{"formula": "ScInN2", "sg": "R-3m", "case": "neutral H interstitial, under -2% of biaxial strain in the (0001) plane ({111} on the underlying cubic axes), 28-atom cell, from the pure elements", "xc": "PET-OMat-S (machine-learned potential)", "E_form [eV]": 1.63}
{"formula": "Al2SbP(11-20) surface", "sg": "R3m", "case": "4.1 Å thick film", "xc": "DFT (PBE)", "valence band maximum below the vacuum level [eV]": 5.38}
{"formula": "Mn2NiAu", "sg": "P4/mmm", "case": "(110) surface, 8.3 Å film", "xc": "PET-OMat-S (machine-learned potential)", "surface energy σ [J/m2]": 1.36}
{"formula": "Ta5VC6", "sg": "C2/m", "xc": "r2SCAN meta-GGA", "near-Fermi-level density of states (DOS, window half-width ≈ 0.4 eV) [states/eV per atom]": 0.323}
{"formula": "Hf3CN2", "sg": "P-3m1", "case": "neutral Hf vacancy (V_Hf) (next to 3 C and 3 N), +0.8% equibiaxial strain in (0001) ∥ cubic {111}, supercell size: 24 atoms, pure elemental reservoirs", "xc": "PET-OMAD-S (machine-learned potential)", "E_form [eV]": 4.94}
{"formula": "La2Mg3Cd5", "sg": "Amm2", "xc": "PET-MAD-S 1.6 (machine-learned potential)", "K0 [GPa]": 51}
{"formula": "epsilon-lutetium sulfide(0001) surface", "case": "9.0 Å thick film", "xc": "HSE06@PBE", "electron affinity [eV]": 4.28}
{"formula": "rock-salt gadolinium antimonide", "xc": "DFT (PBEsol)", "remark": "doubtful", "near-Fermi-level density of states (DOS, window half-width ≈ 0.2 eV) [states/eV per atom]": 0.150, "spin polarization P close to the Fermi level [%]": 16.11}
{"formula": "AgAl(10-11) surface", "sg": "R-3m", "case": "7.7 Å thick film", "xc": "PW91", "surface energy σ [J/m2]": 0.89}
{"formula": "La4InSnGe4", "sg": "P4/m", "case": "neutral Ge vacancy (V_Ge), 30-site supercell", "xc": "DFT (PBE)", "mean outward displacement of first-shell atoms from the defect site [Å]": -0.025, "largest displacement of a host atom [Å]": 0.064}
{"formula": "RuCoAl(100) surface", "sg": "I4mm", "case": "4.3 Å thick film", "xc": "DFT (PBEsol)", "surface energy σ [J/m2]": 2.87}
{"formula": "Ga2CO", "sg": "R3m", "case": "N substituting for O, 1 in 7", "xc": "DFT (PBEsol)", "energy of substitution [eV]": 1.90}
{"formula": "Hf8C5", "sg": "R-3m", "case": "Zr substituting for Hf (3-fold site), 12.5% Zr", "xc": "TPSS", "near-Fermi-level density of states (DOS, window half-width ≈ 0.4 eV) [states/eV per atom]": 0.415}
{"formula": "sudburyite (palladium antimonide)", "case": "Pt replacing Pd (Pt_Pd), 1 out of 16", "xc": "PET-MAD-S 1.6 (machine-learned potential)", "energy of substitution [eV]": 0.02}
{"formula": "B20 nickel monosilicide", "sg": "P213", "measured": "NiSi (Pnma): formation enthalpy -20.6 kcal/mol (298 K)", "xc": "DFT-LDA", "remark": "doubtful: it includes the strain energy of another functional's geometry", "formation energy [eV/atom]": -0.50}
{"formula": "tungsten mononitride(10-10) surface", "sg": "P63/mmc", "case": "9.8 Å thick film", "xc": "DFT (PBE)", "near-Fermi-level density of states (DOS, window half-width ≈ 0.4 eV) [states/eV per atom]": 0.465}